Calculated properties

Crystal; Symmetry; Theory; Result
Tl2BiGaO4; Pmn21; r²SCAN+rVV10 shifted to the HSE06 gap; "refractive index at 589 nm (along a) 2.63; refractive index at 589 nm (along b) 2.41; refractive index at 589 nm (along c) 2.46"
gillespite-type CrSrSi4O10; -; r²SCAN+U shifted to the HSE06 gap; "refractive index at 589 nm (across c) 1.61; refractive index at 589 nm (along c) 1.62"
Pb2As3O6Cl; Pnma; r²SCAN shifted to the HSE06 gap + spin-orbit coupling; "refractive index at 589 nm (along a) 2.15; refractive index at 589 nm (along b) 2.17; refractive index at 589 nm (along c) 2.15"
C5H7NO; P21/c; r²SCAN+rVV10 shifted to the HSE06 gap; "refractive index at 589 nm (at 23° from c) 1.54; refractive index at 589 nm (along b) 1.92; refractive index at 589 nm (at 35° from a) 1.92"
C10H15Br2N3Zn; P-1; r²SCAN+rVV10 shifted to the HSE06 gap; "refractive index at 589 nm (at 36° from c) 1.66; refractive index at 589 nm (at 17° from a) 1.80; refractive index at 589 nm (at 55° from c) 1.89"
KWO8P2; P21/c; r²SCAN+U shifted to the HSE06 gap; "refractive index at 589 nm (at 13° from a) 1.70; refractive index at 589 nm (along b) 1.70; refractive index at 589 nm (at 10° from c) 1.81"
WCrCa2O6; P-1; r²SCAN+U shifted to the HSE06 gap; "refractive index at 589 nm (at 43° from c) 1.91; refractive index at 589 nm (at 11° from a) 2.25; refractive index at 589 nm (at 35° from b) 2.34"
Ag5Cl2F3; C2/m; r²SCAN shifted to the HSE06 gap; "refractive index at 589 nm (at 16° from c) 2.06; refractive index at 589 nm (at 50° from a) 2.12; refractive index at 589 nm (along b) 2.14"
KIF6; R-3; r²SCAN shifted to the HSE06 gap + spin-orbit coupling; "refractive index at 589 nm (across c) 1.72; refractive index at 589 nm (along c) 1.74"
InSb2O4Br; P4/mmm; r²SCAN shifted to the HSE06 gap; "refractive index at 589 nm (across c) 2.55; refractive index at 589 nm (along c) 2.45"
CrGeS3; R-3; r²SCAN+rVV10 shifted to the HSE06 gap; "refractive index at 589 nm (across c) 3.27; refractive index at 589 nm (along c) 2.80"
Zn2TeSe; Cm; r²SCAN+rVV10 shifted to the HSE06 gap; "refractive index at 589 nm (at 4° from c) 2.86; refractive index at 589 nm (nearly perpendicular to the bc plane) 2.87; refractive index at 589 nm (along b) 2.90"
HfCoRbS3; P21/m; r²SCAN shifted to the HSE06 gap; "refractive index at 589 nm (at 3° from a) 2.36; refractive index at 589 nm (nearly perpendicular to the ab plane) 2.55; refractive index at 589 nm (along b) 2.99"
V2MnSbO8; Cmmm; r²SCAN+U shifted to the HSE06 gap; "refractive index at 589 nm (along a) 2.84; refractive index at 589 nm (along b) 5.74; refractive index at 589 nm (along c) 2.97"
Cr(NH3)4ICl2; C2/m; r²SCAN+U+rVV10 shifted to the HSE06 gap; "refractive index at 589 nm (at 34° from c) 1.74; refractive index at 589 nm (along b) 1.75; refractive index at 589 nm (at 15° from a) 1.84"
CoTl2LiF6; Immm; r²SCAN+U shifted to the HSE06 gap; "refractive index at 589 nm (along a) 2.02; refractive index at 589 nm (along b) 2.25; refractive index at 589 nm (along c) 2.03"
VCu2Ra2F12; P-1; r²SCAN+U shifted to the HSE06 gap; "refractive index at 589 nm (at 39° from c) 1.63; refractive index at 589 nm (at 37° from b) 1.64; refractive index at 589 nm (at 37° from a) 1.72"
SnCsSe3; P-1; r²SCAN+rVV10 shifted to the HSE06 gap; "refractive index at 589 nm (at 4° from b) 2.39; refractive index at 589 nm (at 16° from a) 2.82; refractive index at 589 nm (nearly perpendicular to the ab plane) 3.03"
C8H5CoKO5; C2/c; r²SCAN+rVV10 shifted to the HSE06 gap; "refractive index at 589 nm (nearly perpendicular to the ab plane) 1.68; refractive index at 589 nm (along b) 1.76; refractive index at 589 nm (at 8° from a) 1.83"
PuLiO2; P21/c; r²SCAN shifted to the HSE06 gap; "refractive index at 589 nm (nearly perpendicular to the bc plane) 2.25; refractive index at 589 nm (along b) 2.26; refractive index at 589 nm (at 6° from c) 2.38"
IOF3; P212121; r²SCAN shifted to the HSE06 gap + spin-orbit coupling; "refractive index at 589 nm (along a) 1.83; refractive index at 589 nm (along b) 1.79; refractive index at 589 nm (along c) 1.89"
Li2HgSnF8; Cmmm; r²SCAN shifted to the HSE06 gap; "refractive index at 589 nm (along a) 1.49; refractive index at 589 nm (along b) 1.58; refractive index at 589 nm (along c) 1.52"
PbCuTe2O7; Pbcm; r²SCAN shifted to the HSE06 gap; "refractive index at 589 nm (along a) 2.20; refractive index at 589 nm (along b) 2.04; refractive index at 589 nm (along c) 2.23"
OsAg2BaCl8; P-1; r²SCAN+rVV10 shifted to the HSE06 gap; "refractive index at 589 nm (at 7° from b) 2.29; refractive index at 589 nm (nearly perpendicular to the bc plane) 2.13; refractive index at 589 nm (perpendicular to the ab plane) 2.30"
C12H12CuN10O6; P-1; r²SCAN+rVV10 shifted to the HSE06 gap; "refractive index at 589 nm (at 29° from a) 1.69; refractive index at 589 nm (at 38° from c) 1.76; refractive index at 589 nm (at 47° from b) 1.86"
RaPuCl6; R-3; r²SCAN+rVV10 shifted to the HSE06 gap; "refractive index at 589 nm (across c) 1.80; refractive index at 589 nm (along c) 1.83"
LuP5O14; C2/c; r²SCAN shifted to the HSE06 gap; "refractive index at 589 nm (perpendicular to the bc plane) 1.60; refractive index at 589 nm (along b) 1.62; refractive index at 589 nm (along c) 1.63"
Ni2TlRb2F7; I4/mmm; r²SCAN+U shifted to the HSE06 gap; "refractive index at 589 nm (across c) 1.65; refractive index at 589 nm (along c) 1.64"
In2YNaBr6; R3; r²SCAN+rVV10 shifted to the HSE06 gap; "refractive index at 589 nm (across c) 2.09; refractive index at 589 nm (along c) 2.05"
CoCeRbO4; P21/m; r²SCAN+U shifted to the HSE06 gap; "refractive index at 589 nm (nearly perpendicular to the ab plane) 1.98; refractive index at 589 nm (along b) 2.06; refractive index at 589 nm (at 6° from a) 2.29"
MgCeNaBr6; P-31c; r²SCAN+U shifted to the HSE06 gap; "refractive index at 589 nm (across c) 1.72; refractive index at 589 nm (along c) 1.69"
GeVF4; Pmn21; r²SCAN+U shifted to the HSE06 gap; "refractive index at 589 nm (along a) 1.72; refractive index at 589 nm (along b) 1.72; refractive index at 589 nm (along c) 1.74"